{"compound": "clean TiN(100) vs. amorphous Si3N4 (4.3 NH2/nm², 4.3 NH/nm²)", "system": "initial uptake of tricarbonyl(1,3-cyclohexadiene)ruthenium after the inhibitor bis(dimethylamino)dimethylsilane (100 Pa; a full layer wherever it stays), precursor pressure at the surface 10 Pa", "method": "transition-state theory on rev-vdW-DF2//r²SCAN+rVV10 (no better than guessing on published processes)", "remark": "this method missed its lab check on sticking probabilities; first steps on ideal surfaces, not a film's selectivity; one patch of a glass that a learned potential made; the limits are for a further step that takes 1 s or no time; the slab has a lower form; this approach missed its lab check on selectivity; uptake on TiN(100) is rough", "lower bound of log10 of the TiN(100)-to-Si3N4 uptake-rate ratio at 150 °C": 9.7, "lower bound of log10 of the TiN(100)-to-Si3N4 uptake-rate ratio at 250 °C": 7.6, "lower bound of log10 of the TiN(100)-to-Si3N4 uptake-rate ratio at 350 °C": 6.2, "upper limit of the common logarithm of the ratio of the uptake rate on the (100) surface of TiN to that on Si3N4 at 150 °C": 14.7, "upper limit of the common logarithm of the ratio of the uptake rate on the (100) surface of TiN to that on Si3N4 at 250 °C": 11.5, "upper limit of the common logarithm of the ratio of the uptake rate on the (100) surface of TiN to that on Si3N4 at 350 °C": 9.3}